Calculated properties

Rb2CuPu3O12 [P-1] by r²SCAN+U → other spins edge below the valence band top 0.46 eV, other spins edge above the conduction band bottom 0.02 eV
Ce3PuO8 [Cmmm] by r²SCAN+U → other spins edge below the valence band top 0.80 eV, other spins edge above the conduction band bottom 0.07 eV
Rb4MnF6 [R-3c] by r²SCAN+U → other spins edge below the valence band top 2.79 eV, other spins edge above the conduction band bottom 0.17 eV
C2H14F4N2O2V [P-1] by r²SCAN+U+rVV10 → other spins edge below the valence band top 2.46 eV, other spins edge above the conduction band bottom 0.76 eV
NaPuTeSe [R3m] by r²SCAN+rVV10 → other spins edge below the valence band top 0.89 eV, other spins edge above the conduction band bottom 1.21 eV
W2O2(PO4)(P2O7) [P-1] by r²SCAN+U → other spins edge below the valence band top 1.97 eV, other spins edge above the conduction band bottom 0.01 eV
SnV3O9 [Cc] by r²SCAN+U → other spins edge below the valence band top 2.40 eV, other spins edge above the conduction band bottom 0.30 eV
Mn3V2O8 [I-4] by r²SCAN+U → other spins edge below the valence band top 0.31 eV, other spins edge above the conduction band bottom 0.11 eV
Rb2HgUCl6 [P21/m] by r²SCAN+rVV10 → other spins edge below the valence band top 0.96 eV, other spins edge above the conduction band bottom 0.81 eV
UTa3O10 [Fddd] by r²SCAN+U → other spins edge below the valence band top 1.21 eV, other spins edge above the conduction band bottom 0.30 eV
ScCrNbO6 [P-31c] by r²SCAN+U → other spins edge below the valence band top 0.71 eV, other spins edge above the conduction band bottom 1.84 eV
C32H28Cl2CuN4O2 [P-1] by r²SCAN+rVV10 → other spins edge below the valence band top 0.37 eV, other spins edge above the conduction band bottom 0.00 eV
CaCuPuSe3 [Cmcm] by DFT-r2SCAN → other spins edge below the valence band top 0.80 eV, other spins edge above the conduction band bottom 0.79 eV
LuNiO3 [P21/c] by r²SCAN+U → other spins edge below the valence band top 0.68 eV, other spins edge above the conduction band bottom 1.32 eV
NH4VP2O7 [P21/c] by r²SCAN+U → other spins edge below the valence band top 1.70 eV, other spins edge above the conduction band bottom 1.28 eV
Rb2MnSc2S6 [C2/m] by DFT-r2SCAN → other spins edge below the valence band top 0.07 eV, other spins edge above the conduction band bottom 0.59 eV
C7H5FN3S4 [P-421m] by r²SCAN+rVV10 → other spins edge below the valence band top 0.65 eV, other spins edge above the conduction band bottom 1.02 eV
FeCrO2Cl2 [Pmm2] by r²SCAN+U+rVV10 → other spins edge below the valence band top 0.91 eV, other spins edge above the conduction band bottom 0.06 eV
CaMg30CrO32 [P4/mmm] by r²SCAN+U → other spins edge below the valence band top 3.82 eV, other spins edge above the conduction band bottom 0.09 eV
Na2RaFeV2O8 [C2/m] by r²SCAN+U → other spins edge below the valence band top 1.71 eV, other spins edge above the conduction band bottom 0.20 eV
NpSnCl6 [R-3] by r²SCAN+U → other spins edge below the valence band top 0.16 eV, other spins edge above the conduction band bottom 0.82 eV
Eu(OH)2Cl [P21/m] by DFT-r2SCAN → other spins edge below the valence band top 0.18 eV, other spins edge above the conduction band bottom 3.95 eV
AlMo4S8 [R3m] by DFT-r2SCAN → other spins edge below the valence band top 0.09 eV, other spins edge above the conduction band bottom 1.05 eV
C12H22Cl2CoN2O12 [P-1] by r²SCAN+U+rVV10 → other spins edge below the valence band top 0.15 eV, other spins edge above the conduction band bottom 0.00 eV